Computed values

ordered InTa₀.₅Nb₀.₅O₄ in P2, +1.5% equibiaxial strain in (010)
functional: r²SCAN+D3(BJ)
static εr: 19